{"compound": "Ni2Co2SeS7", "space_group": "#6", "method": "r2SCAN", "maximum atomic magnetic moment μ_max [μB]": 1.37, "μ0M [T]": 0.38, "magnitude of the spin polarization at the Fermi level [%]": 99, "E(lowest non-FM order) − E(FM) [meV per magnetic atom]": 8}
{"compound": "Mn3Ni2Be20Al5", "space_group": "#119", "method": "r2SCAN", "maximum atomic magnetic moment μ_max [μB]": 2.61, "μ0M [T]": 0.00, "magnitude of the spin polarization at the Fermi level [%]": 0.00, "E(lowest non-FM order) − E(FM) [meV per magnetic atom]": -68}
{"compound": "NiAu4S3", "space_group": "#6", "method": "r²SCAN+rVV10", "remark": "the magnetic order is undecided", "maximum atomic magnetic moment μ_max [μB]": 1.30, "μ0M [T]": 0.02, "magnitude of the spin polarization at the Fermi level [%]": 24}
{"compound": "vanadium(III) oxyfluoride (VOF)", "space_group": "#31", "method": "r²SCAN+U", "maximum atomic magnetic moment μ_max [μB]": 1.54, "μ0M [T]": 0.71, "E(lowest non-FM order) − E(FM) [meV per magnetic atom]": 22}
{"compound": "NiMn2S4", "space_group": "Fd-3m", "method": "r2SCAN", "maximum atomic magnetic moment μ_max [μB]": 3.57, "μ0M [T]": 0.59, "magnitude of the spin polarization at the Fermi level [%]": 100, "E(lowest non-FM order) − E(FM) [meV per magnetic atom]": 67}
{"compound": "Mn2Au3Sb3", "space_group": "#123", "method": "r²SCAN+rVV10", "maximum atomic magnetic moment μ_max [μB]": 4.16, "μ0M [T]": 0.00, "magnitude of the spin polarization at the Fermi level [%]": 0.00, "E(lowest non-FM order) − E(FM) [meV per magnetic atom]": -47}
{"compound": "Ba2NiIrO6", "space_group": "R-3m", "method": "r2SCAN", "remark": "the magnetic order is undecided", "maximum atomic magnetic moment μ_max [μB]": 1.76, "μ0M [T]": 0.26, "E(lowest non-FM order) − E(FM) [meV per magnetic atom]": -23}
{"compound": "CoMnFeCrN4", "space_group": "Pmma", "method": "r2SCAN", "maximum atomic magnetic moment μ_max [μB]": 3.36, "μ0M [T]": 0.66, "magnitude of the spin polarization at the Fermi level [%]": 34, "E(lowest non-FM order) − E(FM) [meV per magnetic atom]": -53}
{"compound": "HfV2Co", "space_group": "#99", "method": "r2SCAN", "remark": "the magnetic order is undecided", "maximum atomic magnetic moment μ_max [μB]": 1.45, "μ0M [T]": 0.08, "magnitude of the spin polarization at the Fermi level [%]": 24, "E(lowest non-FM order) − E(FM) [meV per magnetic atom]": -3}
{"compound": "Cu2ZnNiO5", "space_group": "#2", "method": "r²SCAN+U", "maximum atomic magnetic moment μ_max [μB]": 1.44, "μ0M [T]": 0.00, "magnitude of the spin polarization at the Fermi level [%]": 0.00}
{"compound": "vanadium monoxide (VO)", "space_group": "#12", "method": "r²SCAN+U", "maximum atomic magnetic moment μ_max [μB]": 2.15, "μ0M [T]": 0.00, "E(lowest non-FM order) − E(FM) [meV per magnetic atom]": -450}
{"compound": "Y2CoSe2F4", "space_group": "#8", "method": "r²SCAN+rVV10", "maximum atomic magnetic moment μ_max [μB]": 2.26, "μ0M [T]": 0.00, "magnitude of the spin polarization at the Fermi level [%]": 0.00, "E(lowest non-FM order) − E(FM) [meV per magnetic atom]": -116.5}
{"compound": "Mn2PtAl", "space_group": "#139", "method": "r2SCAN", "maximum atomic magnetic moment μ_max [μB]": 3.73, "μ0M [T]": 0.00, "magnitude of the spin polarization at the Fermi level [%]": 0.00, "E(lowest non-FM order) − E(FM) [meV per magnetic atom]": -76}
{"compound": "GdRuO3", "space_group": "#63", "method": "r2SCAN", "maximum atomic magnetic moment μ_max [μB]": 6.85, "μ0M [T]": 0.00, "E(lowest non-FM order) − E(FM) [meV per magnetic atom]": -22}
{"compound": "FeV2O5", "space_group": "#2", "method": "r²SCAN+U", "maximum atomic magnetic moment μ_max [μB]": 3.45, "μ0M [T]": 0.24, "E(lowest non-FM order) − E(FM) [meV per magnetic atom]": -14.2}
{"compound": "SrBiCoSbO6", "space_group": "Pbca", "method": "r²SCAN+U", "maximum atomic magnetic moment μ_max [μB]": 2.45, "μ0M [T]": 0.00, "E(lowest non-FM order) − E(FM) [meV per magnetic atom]": -7}
{"compound": "Al2TaO5", "space_group": "R-3m", "method": "r2SCAN", "remark": "the magnetic order is undecided", "maximum atomic magnetic moment μ_max [μB]": 0.13, "μ0M [T]": 0.04, "magnitude of the spin polarization at the Fermi level [%]": 21, "E(lowest non-FM order) − E(FM) [meV per magnetic atom]": 1}
{"compound": "MnVSe3F", "space_group": "#156", "method": "r²SCAN+rVV10", "maximum atomic magnetic moment μ_max [μB]": 3.67, "μ0M [T]": 0.51, "magnitude of the spin polarization at the Fermi level [%]": 99, "E(lowest non-FM order) − E(FM) [meV per magnetic atom]": 6}
{"compound": "Hf2TiO5", "space_group": "P21/c", "method": "r²SCAN+U", "maximum atomic magnetic moment μ_max [μB]": 0.93, "μ0M [T]": 0.00, "E(lowest non-FM order) − E(FM) [meV per magnetic atom]": -238}
{"compound": "LaVMn2", "space_group": "#129", "method": "r2SCAN", "maximum atomic magnetic moment μ_max [μB]": 3.53, "μ0M [T]": 0.06, "magnitude of the spin polarization at the Fermi level [%]": 7}
{"compound": "Nb3In6Si", "space_group": "#100", "method": "r2SCAN", "remark": "the magnetic order is undecided", "maximum atomic magnetic moment μ_max [μB]": 0.81, "μ0M [T]": 0.02, "magnitude of the spin polarization at the Fermi level [%]": 1, "E(lowest non-FM order) − E(FM) [meV per magnetic atom]": 0.0}
{"compound": "LaCmAu2", "space_group": "#11", "method": "r2SCAN", "maximum atomic magnetic moment μ_max [μB]": 6.93, "E(lowest non-FM order) − E(FM) [meV per magnetic atom]": -37}
{"compound": "Fe2CuAl3", "space_group": "P4/mmm", "method": "PBEsol", "remark": "the magnetic order is undecided", "maximum atomic magnetic moment μ_max [μB]": 0.18, "μ0M [T]": 0.06, "magnitude of the spin polarization at the Fermi level [%]": 39, "E(lowest non-FM order) − E(FM) [meV per magnetic atom]": 0.0}
{"compound": "CmSBr", "space_group": "Pmmn", "method": "r²SCAN+rVV10", "maximum atomic magnetic moment μ_max [μB]": 6.68, "μ0M [T]": 0.00, "E(lowest non-FM order) − E(FM) [meV per magnetic atom]": -15}